crystal	symmetry	case	functional	remark	computed Eg [eV]
Cd2Mg2STe3	Cm	-	HSE06	-	1.90
cubic ZnAuPdSc(110) surface	F-43m	13.5 Å thick layer	mTASK	-	0.00
cubic Tl2PdCl6(111) surface	Fm-3m	11.2 Å thick layer	PBEsol+DMFT	-	1.63
rhombohedral CrCsTe2(11-20) surface	R-3m	6.2 Å thick layer	HSE06	-	0.00
cubic AgNi3C	Pm-3m	-	PBEsol+DMFT	-	0.00
monoclinic Sn2Sr3BaO8	Cm	-	HSE06	-	4.49
monoclinic Cu2MgSiSe3Te(010) surface	Cm	8.2 Å thick layer	HISS	-	2.95
tetragonal Au4Nb(110) surface	I4/m	4.5 Å thick layer	PBEsol+DMFT	-	0.00
tetragonal Al2BaTe4	P4/nbm	-	HSE06	-	2.33
Cu3NiCo	-	film with its surfaces parallel to the (11-20) planes, thickness ≈ 7 Å	HSE06	-	0.00
tetragonal Ru4NbY3	P4/mmm	-	PBEsol	-	0.00
InTa3	-	film with its surfaces parallel to the (110) planes, roughly 7 Å in thickness, outermost In sites occupied by Pb	HSE06	-	0.00
Pd7Ag6	R-3m	(10-11) surface, 13.3 Å film	HSE06	-	0.00
rhombohedral ZrBrCl	R3m	2D sheet, 4-layer stack	r²SCAN	doubtful: the gap is so narrow that the bands may be crossed or inverted	0.13
Sr2BiSbV2O10	P1	-	MS1	-	2.83
trigonal Ti2TaSiC4(11-20) surface	P3m1	8.2 Å thick layer	r²SCAN	-	0.00